HfSnSi2O8 in I-4m2, B substituting for Si (site 1 of 2), 1 in 6
functional: DFT (PBEsol)
total spin moment per cell: 1 μB
maximum site-projected spin moment: 0.157 μB

MoW2Ta2 in #8, (0 1 0) facet, d_slab = 9.0 Å
functional: LDA+SOC
WF: 4.90 eV

HfZr2VSe8 in C2/m
functional: DFT (LDA)
total magnetic moment per atom: 0.10 Bohr magnetons per atom

Al4Ni3 in #12
functional: DFT (LDA)
D(E) averaged from about 0.2 eV below to about 0.2 eV above EF: 0.487 states/eV per atom

ZrNCl in R-3m, sheet, 1 layer
functional: PBE+D3(BJ)
electron affinity: 4.75 eV

Zn4Si3GeN8 in #1, neutral nitrogen vacancy (VN) (site 2 of 8), 32-atom host supercell
functional: DFT (r2SCAN)
total spin moment per cell: 0.998 μB
maximum site-projected spin moment: 0.154 μB

beta-BiI in #12, selenium at the iodine position (SeI) (site 2 of 2), 1/12 substitution
functional: r2SCAN+D3(BJ)
length of lattice vector a: 14.62 Å
length of lattice vector b: 4.353 Å
lattice constant c: 10.68 Å
average distance from the dopant site to its 2 nearest neighbors: 2.736 Å
volume change per atom: -2.447 %

CsRbAs2O4 in Pmc21
functional: PW91
remark: doubtful: it includes the strain energy of another functional's geometry
ΔEf: -1.50 eV atom⁻¹

Co3RuSi4 in #146, aluminum at the silicon position (AlSi) (next to 6 Co, 1 Ru and 6 Si), 6.25% Al substitution
functional: DFT (PBEsol)
length of lattice vector a: 6.317 Å
lattice constant c: 7.845 Å
average distance from the dopant site to its 13 nearest neighbors: 2.605 Å
volume change per atom: 0.546 %

Mg6CdHgZn4O12 in P1
functional: DFT (PBEsol)
remark: doubtful
directional harmonic mean hole mass ⟨1/mh*⟩⁻¹: 1.049 mₑ

Sn2Hf2Se3STe4, sheet
functional: DFT (PBE)
average nearest-neighbor distance ⟨dNN⟩: 2.721 Å
out-of-plane distance between the outermost atoms: 3.722 Å
length of lattice vector a: 7.718 Å
length of lattice vector b: 13.82 Å
mean interatomic distance between selenium and its 3 nearest neighbouring atoms: 2.747 Å
mean interatomic distance between sulfur and its 3 nearest neighbouring atoms: 2.619 Å

Se in C2, Sb substituting for Se (site 2 of 2), under +2% of biaxial strain in the (11-20) plane, 1 in 24
functional: DFT (r2SCAN)
calculated max. energy gap near EF: 0.326 eV
calculated E_LUMO − E_HOMO: 0.000 eV
expt.: undoped Se (P3121): band gap = 1.8 eV (0 K)